Q: What does DFT-PBEsol give for Sn2GeSi in P3m1 (-0.75% biaxial strain in the (0001) plane)?
A: The strain energy is 1.306 meV/atom and the half-trace of the in-plane stress tensor (compression negative) is -1.035 GPa.

Q: What does PET-OMAD-S (machine-learned potential) give for CaAgZn in C2/m, No. 12 (+1.5% biaxial strain in the (001) plane)?
A: The strain energy is 2.494 meV/atom and the half-trace of the in-plane stress tensor (compression negative) is 1.243 GPa.

Task: estimate the Tersoff (force field) result for SiO₂ in P6₂22, No. 180 (+2.4% biaxial strain in the (0001) plane, other dimensions held).
Answer: strain energy 11.66 meV/atom and half-trace of the in-plane stress tensor (compression negative) 5.259 GPa

Task: estimate the PET-OMat-S (machine-learned potential) result for wurtzite InN in P6₃mc, No. 186 (+0.75% biaxial strain in the (10-10) plane).
Answer: strain energy 1.151 meV/atom and half-trace of the in-plane stress tensor (compression negative) 1.534 GPa

Q: What does PET-OMat-S (machine-learned potential) give for Cd2Mn3O8 in C2/m (+1.5% biaxial strain in the (010) plane)?
A: The strain energy is 4.027 meV/atom and the half-trace of the in-plane stress tensor (compression negative) is 3.573 GPa.

Task: estimate the DFT (LDA) result for fluorite-type PbF₂ (+1.5% biaxial strain in the (111) plane).
Answer: strain energy 2.340 meV/atom and half-trace of the in-plane stress tensor (compression negative) 1.535 GPa

Task: estimate the r2SCAN+D3(BJ) result for SiH in P3̄m1, No. 164 (-3% biaxial strain in the (0001) plane).
Answer: strain energy 14.41 meV/atom and half-trace of the in-plane stress tensor (compression negative) -4.871 GPa

Task: estimate the DFT-PBE result for ordered Sc₀.₅In₀.₅N in P3m1, No. 156 (-1.5% biaxial strain in the (0001) plane).
Answer: strain energy 4.661 meV/atom and half-trace of the in-plane stress tensor (compression negative) -3.277 GPa

Q: What does TPSS give for PbSnSeTe in R3m, No. 160 (-3.6% biaxial strain in the (0001) plane)?
A: The strain energy is 17.09 meV/atom and the half-trace of the in-plane stress tensor (compression negative) is -2.418 GPa.

Q: What does PBE+D3 give for a free-standing 2D crystal of Cd₂PCl (+2.4% uniaxial strain in its plane, at right angles to a shortest lattice vector, other dimensions held)?
A: The strain energy is 3.324 meV/atom and the uniaxial stress (tension positive) is 1.084 N/m.

Q: What does Tersoff (force field) give for SiGe in P3m1 (+1% biaxial strain in the (10-10) plane)?
A: The strain energy is 2.397 meV/atom and the half-trace of the in-plane stress tensor (compression negative) is 1.782 GPa.

Q: What does GFN1-xTB (tight binding) give for WMoS₂Se₂ in P6̄m2, No. 187 (-3% biaxial strain in the (0001) plane)?
A: The strain energy is 21.13 meV/atom and the half-trace of the in-plane stress tensor (compression negative) is -6.518 GPa.

Q: What does MACE-MPA-0 (machine-learned potential) give for Pt2NiCd in C2/m (+0.5% biaxial strain in the (010) plane)?
A: The strain energy is 0.598 meV/atom and the half-trace of the in-plane stress tensor (compression negative) is 1.242 GPa.

Q: What does Stillinger-Weber (force field) give for HgTe in F4̄3m, No. 216 (+1.6% uniaxial strain along [110], other dimensions held)?
A: The strain energy is 1.682 meV/atom and the σ_uniaxial (tensile > 0) is 0.987 GPa.

Q: What does MACE-MPA-0+D3(BJ) (machine-learned potential) give for Bi₃SbTe₆ in R3m, No. 160 (-1% biaxial strain in the (0001) plane)?
A: The strain energy is 1.182 meV/atom and the half-trace of the in-plane stress tensor (compression negative) is -0.578 GPa.

Q: What does DFT-PBE give for Sb₄GaVO₁₀ in Cm, No. 8 (-2.4% biaxial strain in the (001) plane, other dimensions held)?
A: The strain energy is 7.451 meV/atom and the half-trace of the in-plane stress tensor (compression negative) is -3.115 GPa.

Task: estimate the PET-OMat-S (machine-learned potential) result for Sr2TiRuO6 in P4/mmm (+1.6% biaxial strain in the (001) plane).
Answer: strain energy 6.061 meV/atom and half-trace of the in-plane stress tensor (compression negative) 4.771 GPa

Task: estimate the DFT (LDA) result for MgCdHg₃ZnTe₆ in P1, No. 1 (+2.4% uniaxial strain along [010]).
Answer: strain energy 2.470 meV/atom and σ_uniaxial (tensile > 0) 1.061 GPa

Task: estimate the EAM (force field) result for ordered Zr₀.₅Ti₀.₅Cu in Amm2, No. 38 (+0.8% biaxial strain in the (100) plane) (remark: doubtful: it relaxed to a cell whose proportions differ from the given one's by over 8%).
Answer: strain energy 1.075 meV/atom and half-trace of the in-plane stress tensor (compression negative) 1.364 GPa

Task: estimate the rev-vdW-DF2 result for CaF2 in Fm-3m (+2.4% biaxial strain in the (001) plane).
Answer: strain energy 8.615 meV/atom and half-trace of the in-plane stress tensor (compression negative) 4.021 GPa

Task: estimate the BLYP result for FeIr₃Sn₄ in R3, No. 146 (+2.4% biaxial strain in the (0001) plane) (remark: not the ground state; doubtful: it includes the strain energy of another functional's geometry).
Answer: strain energy -15.29 meV/atom

Task: estimate the PBE+D3(BJ) result for InGa3Te4 in P3m1 (-2% uniaxial strain along [1-100]).
Answer: strain energy 2.403 meV/atom and σ_uniaxial (tensile > 0) -1.202 GPa

Q: What does MACE-MPA-0 (machine-learned potential) give for ordered W₀.₅Mo₀.₅N in Imm2, No. 44 (-0.5% uniaxial strain along [010])?
A: The strain energy is 0.657 meV/atom and the σ_uniaxial (tensile > 0) is -4.255 GPa.

Task: estimate the DFT-PBE result for Co3InSnS2 in R-3m (+0.75% shear strain between [11-20] and [0001]).
Answer: strain energy 0.154 meV/atom and shear stress component 0.424 GPa